At the PET-OMat-S (machine-learned potential) level, Y4TaN5 (I4, #79) shows a bulk modulus of 150 GPa.
At the r2SCAN level, As substituting for Se (next to 3 Cu and 1 Mn) in Cu6MnWSe8 (P-4m2) (1 in 16) shows a net spin magnetisation per cell of 5 μB and a maximum local spin moment of 3.542 μB.
At the PBEsol level, aluminum substituting for antimony in Sc10Sn3Sb3 (P31m, #157) (1 out of 9) shows a density of states within about 0.4 eV of the Fermi energy of 0.822 states/eV per atom.
According to HSE06, Ag5Au3O8 (P-1, #2) (remark: doubtful: it includes the strain energy of another functional's geometry) has a mixing enthalpy with respect to C2/c AuO and C2/c AgO of 6.244 meV atom⁻¹.
At the vdW-DF-C09 level, CoPt2Cu(100) (I4/mmm, #139) (3.8 Å thick) shows an E_vac − EF of 5.2 eV.
According to PBEsol, In2Sn7(10-10) (P-31m, #162) (4.9 Å thick) (remark: doubtful: the cells may differ in a second way, such as a distortion that only some of them made, so their differences needn't come from the stated change) has an E_vac − EF of 4.1 eV.
At the r2SCAN level, Pt substituting for Ni (14-fold site) in Ni2Ge (P63/mmc) (1 in 24) shows a cell parameter a of 3.994 angstrom, a cell length c of 5.069 angstrom, a mean dopant–neighbour distance over the 14 closest atoms of 2.659 angstrom and a change in average atomic volume of 1.440 %.
At the r2SCAN level, Y substituting for Sn in A15 Mo3Sn (Pm-3n) (1 in 8) shows a density of states within about 0.4 eV of the Fermi energy of 0.566 states/eV per atom.
According to r2SCAN+D3(BJ), Bi5Sb3S12 (Pm) has a volume of 25 Å³/atom.
At the HSE06 level, Hf2WTiC4(11-20) (R3m, #160) (4.7 Å thick) shows a calculated band gap of 0.0 eV.
According to r2SCAN+rVV10, the (10-10) surface of Na3LaCl6 (R-3) (8.1 Å film) has a calculated band gap of 4.0 eV.
At the rev-vdW-DF2 level, a (11-20) film of RuB (about 7 Å thick, with Os for the outermost Ru) shows a calculated band gap of 0.0 eV.